DFT-PBE gives a neutral In vacancy defect in In2AlP3 [No. 164] (24-atom simulation cell) a density of states within about 0.4 eV of the Fermi level of 0.545 states/eV per atom. DFT (LDA) predicts that W2MoN3 [No. 38] ((001) biaxial strain ε = +1% (a {10-10} plane of the underlying hexagonal structure)) has a density of states within about 0.4 eV of the Fermi level of 0.539 states/eV per atom.